Computed values

Within r²SCAN+rVV10, orthorhombic Ba3 Se7 Th1 (Imm2) is found to have a magnetic moment of 0.0 μB/atom.